First-principles data

According to PBEsol0, ordered GeSe0.5Te0.5 [R3m] (+3% (0001) biaxial strain) has a calculated smallest direct gap of 1.953 eV.
At the LDA level, NbGe2 [I4/mmm] (fixed VGe2 cell) shows a lowest optical phonon at the zone centre (negative if imaginary) of 212.2 cm⁻¹.